DFT results

* (11-20) BaGeAs surface (P-6m2), 13.7 Å film: PBEsol DOS near EF (about ±0.2 eV) 0.284 states/eV per atom
* (100) GaIr2CaSi surface (P4/nmm), 8.2 Å film: r2SCAN DOS near EF (about ±0.2 eV) 0.402 states/eV per atom
* NbTa2Ge2 (P4/mbm): r2SCAN DOS near EF (about ±0.2 eV) 0.513 states/eV per atom
* Ti6Bi2N, (0001) film, about 14 Å thick (on the ordered crystal's own axes), with As for the outermost Bi: BEEF-vdW (remark: doubtful: the cells may be in different spin or electronic states, so their differences needn't come from the stated change) DOS near EF (about ±0.2 eV) 1.195 states/eV per atom